First-principles data

| Compound | Symmetry | Case | Functional | Remark | Result |
|---|---|---|---|---|---|
| orthorhombic RbAcSiO₄ | Pnma, #62 | (210) surface plane | r²SCAN | on (210), next to Ac and O | barrier to splitting gaseous H2 in r2SCAN 0.42 eV; barrier to splitting adsorbed H2 in r2SCAN 0.53 eV; transition-state energy for splitting H2 in r2SCAN 0.42 eV |
| LiVF6 | R3 | - | r2SCAN+U+rVV10 | - | density 2.94 g/cm³; energy above competing phases 59 meV/atom |
| rhombohedral Na₉Ag₃BiNb₃O₁₆ | R3m, #160 | (112̄0) surface plane | r²SCAN | - | ionization potential 3.38 eV |
| orthorhombic Ca₃DyS₄ | Pmmm, #47 | - | r²SCAN | 4f moments left out | net magnetic moment 0.00 μB per atom |
| tetragonal HfZr₂N₃ | I4/mmm, #139 | - | r2SCAN+rVV10 | - | bulk modulus 272 GPa |
| orthorhombic HfTa₂Co₂CuInSn₂ | Imm2, #44 | - | r²SCAN | - | formation energy -0.19 eV per atom |
| TeSe3 | P3121 | - | HSE | - | calculated band gap 1.27 eV |
| FeGa(AsO4)2 | P3221 | - | r2SCAN+U | the magnetic order is undecided | largest atomic moment 3.84 μB; magnetisation 0.11 T; lead of parallel spins over the best other order 0.0 meV per magnetic atom |
| trigonal GaHfSe₃ | P3̄m1, #164 | element: Se | r2SCAN+rVV10 | - | energy of a vacancy of Se in a face 4.09 eV |
| tetragonal YFe₅As | P4/nmm, #129 | - | r²SCAN | the magnetic order is undecided | largest atomic moment 2.91 μB; magnetisation 1.50 T; size of the spin polarisation at Fermi level 54 %; lead of parallel spins over the best other order 1 meV per magnetic atom |
| rhombohedral ScZr₂NbC₂N₂ | R3̄m, #166 | dilute Cu dopant | r²SCAN | - | heat of solution of Cu 2.39 eV; heat of solution of Cu at saturation 2.39 eV; change of volume by one atom of Cu 0.1 Å³; excess of the heat at saturation over that from the element 0.00 eV |
| monoclinic Pr₂ScGaO₆ | P2₁/c, #14 | (112) surface plane | r²SCAN | - | surface energy 1.29 J/m² |
| AgZn2AlTe4 | I-42m | - | HSEsol | - | net magnetic moment 0.00 μB per atom |
| orthorhombic ZnSiN₂ | - | - | r²SCAN | - | electronic permittivity by r2SCAN 4.79 |
| BiTe2O5I | Amm2 | - | r2SCANh | - | formation energy -0.99 eV per atom |
| monoclinic Sr₂Si₃O₈ | P2₁/c, #14 | (001) surface plane | r²SCAN | - | ionization potential 5.73 eV |